DFT results

Nb₂Co₃Cu (010) surface in Ama2, 8.2 Å thick | HSE06 | density of states within about 0.2 eV of the Fermi level 0.419 states/eV per atom | spin polarisation near the Fermi level 0.95 % | largest spin moment on one atom 2.164 μB
In₃Te in R3̄m | LDA | density of states within about 0.2 eV of the Fermi level 0.406 states/eV per atom | mean Fermi velocity 9.569 10⁵ m/s
MgHf3N in Cmcm, (110) surface, 9.4 Å film | HSE06 | density of states within about 0.2 eV of the Fermi level 0.501 states/eV per atom
AgInBi in Immm, (100) surface, 4.2 Å film | PBEsol | density of states within about 0.2 eV of the Fermi level 0.632 states/eV per atom
NiAu₄Cu₅ (110) surface in P4/mmm, 8.2 Å thick | r²SCAN (remark: doubtful) | density of states within about 0.2 eV of the Fermi level 0.392 states/eV per atom
Au₈Sn (001) surface in I4/mmm, 4.1 Å thick | HSE06 | density of states within about 0.2 eV of the Fermi level 0.237 states/eV per atom
MnFe₆Ge₆ (101̄1) surface in P6/mmm, 3.8 Å thick | r²SCAN | density of states within about 0.2 eV of the Fermi level 0.511 states/eV per atom | spin polarisation near the Fermi level -4.06 % | largest spin moment on one atom 4.014 μB
NbNi3 in R-3m, (0001) surface, 6.4 Å film | r2SCAN+rVV10 | density of states within about 0.2 eV of the Fermi level 0.638 states/eV per atom
HfPd₂In (110) surface in P4/mmm, 9.5 Å thick | r²SCAN | density of states within about 0.2 eV of the Fermi level 0.514 states/eV per atom
Nb₂C (112̄0) surface in P3̄m1, 6.2 Å thick | PBEsol | density of states within about 0.2 eV of the Fermi level 0.870 states/eV per atom
Ba₄Sr₄Ca₅ (100) surface in I4/m, 7.4 Å thick | r2SCAN+D3(BJ) | density of states within about 0.2 eV of the Fermi level 1.406 states/eV per atom
PtNiO₂, thin film exposing the (112̄0) face, ~7 Å thick, indexed on the ordered crystal's axes, outermost Ni replaced by Co | r²SCAN | density of states within about 0.2 eV of the Fermi level 0.383 states/eV per atom | spin polarisation near the Fermi level 68.49 % | largest spin moment on one atom 2.170 μB
MgZr₃ (001) surface in Pmmn, 11.0 Å thick | HSE12s | density of states within about 0.2 eV of the Fermi level 0.683 states/eV per atom
BaIrPtGa₂ (100) surface in P4/nmm, 4.4 Å thick | optB88-vdW | density of states within about 0.2 eV of the Fermi level 0.636 states/eV per atom
Hf6ZnSn2 in P-62m, (10-10) surface, 19.8 Å film | HSE06 | density of states within about 0.2 eV of the Fermi level 0.643 states/eV per atom
Li₂OsCl₆ in R3̄ | TM | density of states within about 0.2 eV of the Fermi level 0.616 states/eV per atom | spin polarisation near the Fermi level -100 % | largest spin moment on one atom 1.464 μB
Hf₂ZrC₂N (101̄0) surface in P3̄m1, 11.3 Å thick | TASK | density of states within about 0.2 eV of the Fermi level 0.271 states/eV per atom
NbMo₂S₂Se₄ in Cm | r²SCAN | density of states within about 0.2 eV of the Fermi level 0.372 states/eV per atom
FeCo₂Ni (110) surface in P4mm, 5.2 Å thick | HSE06 | density of states within about 0.2 eV of the Fermi level 0.299 states/eV per atom | spin polarisation near the Fermi level -21.45 % | largest spin moment on one atom 3.379 μB
ScZr₂Au₆ in C2/m | HISS | density of states within about 0.2 eV of the Fermi level 0.273 states/eV per atom
Hf₂Zn in I4/mmm | PBEsol | density of states within about 0.2 eV of the Fermi level 0.746 states/eV per atom | mean Fermi velocity 3.886 10⁵ m/s
CoAgCu4 in P4mm, (110) surface, 7.3 Å film | HSE06 | density of states within about 0.2 eV of the Fermi level 0.290 states/eV per atom | largest spin moment on one atom 2.199 μB
Ge₃Te₄, thin film exposing the (001) face, roughly 12 Å in thickness, outermost Te sites occupied by Se | HSE06 (remark: doubtful) | density of states within about 0.2 eV of the Fermi level 0.323 states/eV per atom
Ta₂W₂C₃Si (010) surface in C2/m, 4.6 Å thick | TM | density of states within about 0.2 eV of the Fermi level 0.532 states/eV per atom
AgSb₂F₁₂ in P1̄, two-dimensional structure, 2 monolayers | r2SCAN+D3(BJ) | density of states within about 0.2 eV of the Fermi level 0.338 states/eV per atom
Au₂Ag₃Zn₆, thin film exposing the (001) face, ~10 Å thick, indexed on the ordered crystal's axes, outermost Au replaced by Hg | PBEsol (remark: doubtful) | density of states within about 0.2 eV of the Fermi level 0.351 states/eV per atom
Hf₄NbC₂N₃ (110) surface in I4mm, 6.8 Å thick | HSE06 | density of states within about 0.2 eV of the Fermi level 0.219 states/eV per atom
Fe₃Pd₅ (110) surface in P4/mmm, 3.8 Å thick | PBEsol | density of states within about 0.2 eV of the Fermi level 0.989 states/eV per atom | spin polarisation near the Fermi level -65.75 % | largest spin moment on one atom 3.229 μB
NiCu4, (110) film, about 8 Å thick ({210} on the underlying cubic axes), with Co for the outermost Cu | PBEsol | density of states within about 0.2 eV of the Fermi level 1.216 states/eV per atom | spin polarisation near the Fermi level -68.79 % | largest spin moment on one atom 1.925 μB
Ti₄C₂O (001) surface in C2/m, 4.6 Å thick | r²SCAN | density of states within about 0.2 eV of the Fermi level 0.573 states/eV per atom
Y₃RhGa₃Sn₂ (101̄0) surface in P6̄2m, 6.2 Å thick | PBEsol (remark: doubtful) | density of states within about 0.2 eV of the Fermi level 0.644 states/eV per atom
Ag₄Cu₃ (110) surface in C2/m, 10.9 Å thick | r2SCAN+SOC | density of states within about 0.2 eV of the Fermi level 0.284 states/eV per atom